Computed values

At the HSE06+D3(BJ) level, HfSnPtS2Se4 (No. 8) (remark: doubtful: it includes the strain energy of another functional's geometry) shows a ΔE_mix vs. Cm Sn2PtS2Se4 and Cm Hf2PtS2Se4 of 7.904 meV atom⁻¹.